According to PBE+U, MnO2 (space group Fd-3m) has a net spin moment of 1.00 μB/atom.